Computed values

At the r²SCAN level, a substitutional P impurity at the N site (P(N)) in ZnTiN₂ (I-42d) (1-in-16 replacement) shows a substitution energy E_sub of 2.14 eV.
According to GGA-PBEsol, Ag substituting for Cu in RuCo2Cu (P4/mmm) (1 in 8) has a substitution energy E_sub of 1.02 eV.